DFT results

Compound, Space group, Method, me* [m0]
MgSnN₂, I4̄2d, r2SCAN, 0.17
ScLiO₂, R3̄m, mBJ, 1.80
LiNa₂BiBr₆, R3, r2SCAN, 1.11
CdHg₃ZnSe₅, Imm2, SOGGA11, 0.07
Mg₃Hg₂Se₅, I4̄m2, vdW-DF-cx, 0.10
RbMgSbCl₆, P312, r²SCAN-L, 1.53
InAl₂BAs₄, Amm2, r2SCAN, 0.17
Sn3S4Se2, P3m1, r²SCAN+D3(BJ), 0.40
K₃HF₂, P3̄m1, PBEsol, 0.55
Cd₆S₄TeSe, Cm, r2SCAN, 0.13
Ca₃GeO₅, P4̄3m, BLYP, 0.43
KAl₂NbO₆, C2/m, r2SCAN, 1.90
Ca₃Ta₂O₈, C2/m, r²SCAN+D3(BJ)-ATM, 0.52
Cu₂SiS₂Se, Imm2, HSE06, 0.34
InBN₂, I4̄2d, r2SCAN, 0.32
CsMg₄P₂As, P4/mmm, mTASK, 0.37